compound  space group  system  functional  remark  result
anatase titanium dioxide  -  point defect Bi_Ti, total spin moment of 0 μB in the +1 charge state and 1 μB in the 0 charge state  DD-r2SCAN  one charge is never the lowest (negative U); such values missed their lab check  lattice relaxation energy in charge state +1, starting from the relaxed structure of charge state 0 1.04 eV; HR factor, q = +1, starting at the q = 0 geometry 16; effective phonon energy at charge +1, +1/0 configuration coordinate 59 meV; lattice relaxation energy in charge state 0, starting from the relaxed structure of charge state +1 0.97 eV; HR factor, q = 0, starting at the q = +1 geometry 16; effective phonon energy at charge 0, +1/0 configuration coordinate 54 meV
ordered Hf₀.₅Zr₀.₅O₂  Pc  W_Hf-Hᵢ, total spin moment of 2 μB in the -1 charge state and 1 μB in the -2 charge state, with a metastable structure in the -1 charge state  DD-r2SCAN  such values missed their lab check  lattice relaxation energy in charge state -1, starting from the relaxed structure of charge state -2 1.26 eV; HR factor, q = -1, starting at the q = -2 geometry 50; effective phonon energy at charge -1, -1/-2 configuration coordinate 21 meV; lattice relaxation energy in charge state -2, starting from the relaxed structure of charge state -1 1.23 eV; HR factor, q = -2, starting at the q = -1 geometry 42; effective phonon energy at charge -2, -1/-2 configuration coordinate 25 meV
wurtzite ZnO  P63mc  Ga on Zn's site next to a vacancy of O, net spin 0 μB at charge +3 and 1 μB at charge +2, in a metastable form at charge +3  HISS  one charge is never the lowest (negative U); the pair isn't bound at some charges; such values missed their lab check  lattice relaxation energy in charge state +3, starting from the relaxed structure of charge state +2 1.45 eV; HR factor, q = +3, starting at the q = +2 geometry 75; effective phonon energy at charge +3, +3/+2 configuration coordinate 17 meV; effective phonon energy at charge +2, +3/+2 configuration coordinate 21 meV
InGaZnO4  P2/m  N on O's site next to a vacancy of Zn, with its cations ordered, on the O site with 3 In + 1 Zn neighbours at a mean 2.12 Å, and after taking an electron on the O site with 2 Ga + 2 Zn neighbours at a mean 1.99 Å, net spin 0 μB at charge +3 and 1 μB at charge +2  HSE06  it has rearranged away from the named sites; the same atoms are lower as another defect; from an extrapolated curve; such values missed their lab check  lattice relaxation energy in charge state +2, starting from the relaxed structure of charge state +3 1.53 eV; HR factor, q = +2, starting at the q = +3 geometry 40
α-quartz silica  -  P_Si-V_Si, total spin moment of 0 μB in the -1 charge state and 1 μB in the -2 charge state  HSE06  a lower electronic state was found; one charge is never the lowest (negative U); such values missed their lab check  lattice relaxation energy in charge state -1, starting from the relaxed structure of charge state -2 3.43 eV
MgO  Fm-3m  vacancy of Mg, net spin 4 μB at charge +2 and 3 μB at charge +1  HSE06  the spin is unsure; from an extrapolated curve; such values missed their lab check  lattice relaxation energy in charge state +2, starting from the relaxed structure of charge state +1 0.87 eV; HR factor, q = +2, starting at the q = +1 geometry 14
zinc-blende gallium arsenide  -  V_As-Hᵢ, total spin moment of 1 μB in the -1 charge state and 0 μB in the -2 charge state  DD-r2SCAN  one charge is never the lowest (negative U); the same atoms are lower as another defect; from an extrapolated curve; such values missed their lab check  lattice relaxation energy in charge state -1, starting from the relaxed structure of charge state -2 0.47 eV
alpha-Al2O3  R-3c  La on Al's site, net spin 1 μB at charge +1 and 0 μB at charge 0  HSE06  such values missed their lab check  lattice relaxation energy in charge state +1, starting from the relaxed structure of charge state 0 0.91 eV; HR factor, q = +1, starting at the q = 0 geometry 16; effective phonon energy at charge +1, +1/0 configuration coordinate 44 meV; lattice relaxation energy in charge state 0, starting from the relaxed structure of charge state +1 1.65 eV; HR factor, q = 0, starting at the q = +1 geometry 27; effective phonon energy at charge 0, +1/0 configuration coordinate 55 meV